Simulation summary

- CsSrBr₃ (R3̄, No. 148): sX-LDA calculated Eg^dir 5.156 eV
- CuGeNO (Pmc2₁, No. 26), (010) surface, 6.7-Å-thick slab: HSE06 calculated Eg^dir 2.664 eV
- Li₂O (P4₂/mnm, No. 136), (110) surface, 12.1-Å-thick slab: HISS calculated Eg^dir 3.814 eV
- MgCd₂SSe₂ (Cmc2₁, No. 36), (010) surface, 10.9-Å-thick slab: HSE06 calculated Eg^dir 2.628 eV
- HfGeO₄ (I4₁/a, No. 88), (101) surface, 4.4-Å-thick slab: HSE06 calculated Eg^dir 5.313 eV
- LiSbF₆ (R3̄, No. 148): r²SCAN+D3(BJ)-ATM+SOC calculated Eg^dir 6.278 eV
- LaO₂ (Immm, No. 71), (100) surface, 11.1-Å-thick slab: HSE06 calculated Eg^dir 2.530 eV
- double perovskite MgLa₂ZrO₆, (010) surface, 8.6-Å-thick slab: HSE06 calculated Eg^dir 4.748 eV
- Sn₂GeS₂Se₄ (C2/m, No. 12), 2D form, 2 monolayers: HISS calculated Eg^dir 1.377 eV
- Pb₄GeTe₅ (I4, No. 79): HSEsol calculated Eg^dir 1.224 eV
- KICl₂ (C2/c, No. 15), (001) surface, 17.3-Å-thick slab: HSE06 calculated Eg^dir 3.542 eV
- RbLaS₂ (R3̄m, No. 166), (112̄0) surface, 6.4-Å-thick slab: GW (G0W0 from r²SCAN) calculated Eg^dir 4.163 eV
- InRhO₃ perovskite, (001) surface, 7.9-Å-thick slab: HSE03 calculated Eg^dir 1.877 eV
- Na2ThP2 (P-3m1): HSEsol calculated Eg^dir 2.194 eV
- InGa₂Te₃ (Cm, No. 8), 2D form, 2 monolayers: HSE06+D3(BJ) calculated Eg^dir 1.939 eV, hole effective mass (harmonic mean over directions) 0.663 m_0
- InAlS₃ (C2/m, No. 12), 2D form, number of layers: 1: r²SCAN+D3(BJ)-ATM calculated Eg^dir 2.306 eV
- KBiSTe (R3m, No. 160), (112̄0) surface, 4.3-Å-thick slab: GW (G0W0 from r²SCAN) calculated Eg^dir 4.107 eV
- ScAlO₃ perovskite, (100) surface, 5.2-Å-thick slab: HISS calculated Eg^dir 5.370 eV
- BaMg2FeH8 (P-3m1), (10-10) surface, 11.7 Å film: HISS calculated Eg^dir 4.518 eV
- TlSbO₄ (Cmmm, No. 65), (010) surface, 10.8-Å-thick slab: r2SCAN calculated Eg^dir 0.745 eV
- CaMg₅P₄ (P3̄m1, No. 164), (112̄0) surface, 8.4-Å-thick slab: HSE06 calculated Eg^dir 1.976 eV
- In3NP2 (Cmc21), (110) surface, 7.7 Å film: HISS calculated Eg^dir 2.198 eV
- PbSn₄Se₅ (C2/m, No. 12), (100) surface, 18.3-Å-thick slab: r2SCAN (remark: doubtful: the cells may differ in a second way, such as a distortion that only some of them made, so their differences needn't come from the stated change) calculated Eg^dir 0.230 eV
- PbCd₃Se₂Te₂ (Amm2, No. 38), (010) surface, 15.1-Å-thick slab: HSE06 calculated Eg^dir 2.236 eV